Calculated properties

With DFT (PBEsol), we obtain for TaAu4 (space group I4/mmm, no. 139) a near-Fermi-level density of states (DOS, window half-width ≈ 0.4 eV) of 0.459 states/eV per atom.
Calculations on a Sb dopant on a Ca site in perovskite CaMoO3 (12.5% Sb-doped) with r2SCAN+SOC yield a near-Fermi-level density of states (DOS, window half-width ≈ 0.4 eV) of 0.505 states/eV per atom.